RPA@r2SCAN predicts that GaAlP2 (R3m, rhombohedral) has a formation energy of -0.7 eV/atom. HSE gives HfSc2Ru3 (P4/mmm, tetragonal) (remark: doubtful: it includes the strain energy of another functional's geometry) a formation energy of -0.8 eV/atom.